Calculated properties

At the r2SCAN level, SnSiGe2 in Pm (+2% uniaxial strain along [010], other dimensions held) shows a mean NN distance of 2.467 Å, a shortest Si nearest-neighbour distance of 2.400 Å and a maximum distance from Si to its first-shell neighbors of 2.574 Å.
At the HISS level, Na2AgBi in Cmcm shows an electron effective mass m* of 0.17 m0.
At the PBEsol level, Ni4MnGe3 in Im-3m (remark: not the ground state) shows a magnetic moment per atom of 0.48 μB/atom.
At the PBEsol level, LiO8 in F222 shows a near-Fermi-level density of states (DOS, window half-width ≈ 0.2 eV) of 0.285 states/eV per atom.
At the PET-OMat-S (machine-learned potential) level, Cd3ZnIn2 in P4/mmm (remark: doubtful: it relaxed to a cell whose proportions differ from the given one's by over 8%) shows an incompressibility of 36 GPa.
At the PBEsol level, PbTiS3 in P4mm shows a mean atomic volume of 22.9 Å³/atom.
At the mBJ level, ZnIn2SnN4 in Pmm2 (remark: doubtful: the gap is so narrow that the bands may be crossed or inverted) shows a calculated E_gap of 0.12 eV.
At the vdW-DF3-opt1 level, Sc4PdAg3 in P4/mmm shows an E_form of -0.48 eV per atom.
At the HSE06 level, Y2OS2 in Ibam shows a calculated E_gap of 1.75 eV.
At the PBEsol level, Pt2CuZn in Fm-3m shows a near-Fermi-level density of states (DOS, window half-width ≈ 0.2 eV) of 0.172 states/eV per atom, a Fermi-surface average of vF of 9.819 10⁵ m/s, a directionally averaged bare plasma frequency of 5.777 eV and a ρ × λ (directional average) of 14.91 10⁻¹⁶ Ω m².
According to PBEsol, RbScTe2 in P-3m1 has an electron effective mass m* of 0.61 m0.
According to r2SCAN+rVV10, WMoS3Te in P3m1 has an E_form of -0.73 eV per atom.